DFT results

Q: What does DFT-PBE give for Ru_Cu in tetragonal LaCu2Ge2 in I4/mmm (1 out of 10)?
A: The ΔE_sub is 0.15 eV.

Q: What does PET-MAD-S 1.6 (machine-learned potential) give for substitutional vanadium on the Ti site in hexagonal Na2CuTiS4 in P-6m2 (1 out of 4)?
A: The ΔE_sub is 1.17 eV.

Task: estimate the optB88-vdW result for Cd_Ag in rock-salt AgCl in Fm-3m (1 out of 16) (remark: doubtful: it includes the strain energy of another functional's geometry).
Answer: ΔE_sub -0.01 eV

Q: What does r2SCAN+D3(BJ) give for La_Ti in 1T-TiSe2 (1 out of 9)?
A: The ΔE_sub is 0.16 eV.

Task: estimate the LAK result for W_Nb in cubic TaNbCoAl in F-43m (1 out of 8) (remark: doubtful: it includes the strain energy of another functional's geometry).
Answer: ΔE_sub 0.10 eV

Task: estimate the revTPSS result for P_S in rhombohedral AsSbSTe2 in R3m (1 out of 7) (remark: doubtful: it includes the strain energy of another functional's geometry).
Answer: ΔE_sub 0.43 eV

Q: What does DFT-PBEsol give for Mo_Nb in trigonal NbSi2 in P3112 (1 out of 9)?
A: The ΔE_sub is 0.34 eV.

Q: What does PET-OMAD-S (machine-learned potential) give for Sb_Bi in trigonal BaMg2Bi2 in P-3m1 (1 out of 12)?
A: The ΔE_sub is -0.34 eV.

Task: estimate the DFT-PBEsol result for Sc_Ga (site 2 of 2) in tetragonal MgGa2GeN4 in I-4 (1 out of 10).
Answer: ΔE_sub -1.75 eV

Q: What does DFT-PBEsol give for P_S (site 2 of 2) in rhombohedral Cd3SSe2 in R3 (1 out of 4)?
A: The ΔE_sub is 2.19 eV.

Task: estimate the rev-vdW-DF2 result for Sb_Cd in trigonal Mg2CdZnTe4 in P3m1 (1 out of 4) (remark: doubtful: it includes the strain energy of another functional's geometry).
Answer: ΔE_sub 2.23 eV

Q: What does r2SCAN+D3(BJ) give for Br substituting for Se (next to 3 Mo) in Mo3WS4Se4 in R3m (1 in 8)?
A: The ΔE_sub is 1.16 eV.

Task: estimate the PBE+D3 result for F_S (site 2 of 2) in orthorhombic AlPS4 in P222 (1 out of 16) (remark: doubtful: it includes the strain energy of another functional's geometry).
Answer: ΔE_sub -2.05 eV

Task: estimate the MACE-MPA-0+D3(BJ) (machine-learned potential) result for As_Se (site 1 of 3) in trigonal In2Ga2Se3Te in P3m1 (1 out of 12).
Answer: ΔE_sub 1.26 eV

Task: estimate the DFT-PBEsol result for Pb substituting for Sc (site 1 of 2) in Sc3AlN4 in R-3m (1 in 12).
Answer: ΔE_sub 7.50 eV

Q: What does DFT (LDA) give for Si_Al in rhombohedral Be2Ir4GaAl in R-3m (1 out of 4) (remark: doubtful: it includes the strain energy of another functional's geometry)?
A: The ΔE_sub is -0.31 eV.